First-principles data

r2SCAN meta-GGA predicts that La4Ni3Sn (space group Pmm2) has an optical reflectivity R at 450 nm of 51 %, an optical reflectivity R at 550 nm of 51 %, an optical reflectivity R at 633 nm of 53 % and an optical reflectivity R at 650 nm of 53 %.